{"formula": "Mg/O co-substituted B1-AlN (Mg on 4.17% of cation sites, O on 4.17% of anion sites)", "case": "fully relaxed, single Al46Mg2N46O2 SQS", "xc": "r2SCAN+rVV10", "remark": "not checked against measurements", "lattice parameter a [Å]": 4.043}
{"formula": "bare W(110) slab", "case": "reaction Ru(EtCp)(NC4H4) → Ru(EtCp)* + NC4H4* (Ru(EtCp)(NC4H4) = (ethylcyclopentadienyl)(pyrrolyl)ruthenium), at a gas pressure of 10 Pa, in a 1.13 nm² simulation cell", "xc": "transition-state theory on r2SCAN+rVV10", "remark": "this method missed its lab check on sticking probabilities; a higher saddle may lie on the way; crowded by its periodic images; the adsorbed molecule has a nearly broken bond; the product can fall back, so it assumes a further step that takes 1 s", "log10 of the site-normalized net reaction rate in s⁻¹ at 150 °C, with competing channels neglected": -4.9, "log10 of the site-normalized net reaction rate in s⁻¹ at 250 °C, with competing channels neglected": -3.9, "log10 of the site-normalized net reaction rate in s⁻¹ at 350 °C, with competing channels neglected": -3.3, "log10 of the site-normalized net reaction rate in s⁻¹ at 450 °C, with competing channels neglected": -2.9}